Computed values

With DFT (LDA), we obtain for a 2D slab of Pb$_{2}$SSe (biaxially strained in plane by +0.8%) (remark: doubtful) an effective mass of electrons of 0.13 m_0.

Calculations on CsCl-type YAs [Pm$\bar{3}$m] with DFT-PBEsol yield a ΔH$_{f}$ of -1.1 eV per atom. When YAs (NaCl structure, Fm-3m) is measured, the formation enthalpy is -77.4 kcal/mol.

With DFT (LDA), we obtain for CaGeSe$_{2}$ [Fd$\bar{3}$m] an elastic stiffness coefficient c$_{44}$ of 25.21 GPa, a Poisson's ratio ν$_{H}$ in the Hill approximation of 0.244, a longitudinal sound velocity v$_{l}$ (polycrystalline) of 4.846 km s⁻¹, a transverse wave speed c$_{T}$ in a polycrystalline solid of 2.821 km s⁻¹ and a θ$_{D}$ from elastic constants of 327.6 K.

With HSE06+D3, we obtain for CS14 [R-3m] (+3% biaxial strain in the (0001) plane, other dimensions held) a calculated VBM–CBM gap of 3.7 eV.

With rev-vdW-DF2, we obtain for CdSiO3 [Pmma] (remark: doubtful) a hole eff. mass (directional harmonic avg.) of 2.440 m_0.

Calculations on TiVGe [I4/mmm] with DFT (r2SCAN) yield a length of lattice vector a of 3.594 Å, a lattice constant c of 13.94 Å, a ρ$_{calc}$ of 6.326 g/cc, a mean nearest-neighbor separation of 2.583 Å, a minimum first-shell coordination distance d$_{min}$ of Ge of 2.603 Å and a longest Ge–X distance (X = first-shell neighbor) of 2.634 Å.

With DFT (r2SCAN), we obtain for GeBiTe$_{3}$ [P$\bar{3}$1m] (remark: doubtful: it includes the strain energy of another functional's geometry) a ΔH$_{f}$ of -0.2 eV per atom.

With DFT-PBEsol, we obtain for Rh2Mg3 [P-3m1] a ΔH$_{f}$ of -0.2 eV per atom.

Calculations on FeCo$_{2}$Ga$_{3}$ [P4/mmm] (biaxial ε$_{∥}$ = +2%, (001) plane) with DFT (r2SCAN) (remark: doubtful: the average over energy may be far from the value at the Fermi level itself, and can even change the other way) yield an electronic density of states near the Fermi level (within about 0.2 eV) of 0.651 states/eV per atom.

With PET-OMat-S (machine-learned potential), we obtain for ZrAlGe [Cmcm] (remark: without LO-TO splitting) a highest Γ-point phonon frequency of 308 cm⁻¹.

Calculations on HfIr5In4 [P4/mmm] with DFT (r2SCAN) yield a calculated VBM–CBM gap of 0.0 eV.

Calculations on a 2D slab of Ge$_{2}$SeTe (biaxially strained in plane by -1.5%) with vdW-DF-cx (remark: doubtful) yield a conduction band minimum below the vacuum level of 3.5 eV.